Crystal & System & Functional & Remark & net charge on In from ground-state IAO population analysis [e] \\
\hline
amorphous InGaZn$_{4}$O$_{7}$ capped with amorphous HfO$_{2}$ & added In atom (bonded to 5 O at 2.02 to 2.22 Å; 0.6 Å into the amorphous HfO2 from the interface) at In on Hf's site (charge +1; 0.6 Å into the amorphous HfO2 from the interface) in a stack & HSE06 & one small model of the interface; includes a wider rearrangement of the stack & 1.14 \\
amorphous InGaZnO$_{4}$ capped with amorphous Al$_{2}$O$_{3}$ & In atom (bonded to 6 O at 2.08 to 2.41 Å; 2.8 Å from the defect's centre; 0.7 Å into the amorphous InGaZnO4 from the interface) at an O vacancy with added N (charge +5; 1.9 Å into the amorphous InGaZnO4 from the interface) in a stack & HSE06 & one small model of the interface; includes a wider rearrangement of the stack; an unsure alignment; atoms move off their sites; the passivant doesn't stay bonded at the defect & 1.18 \\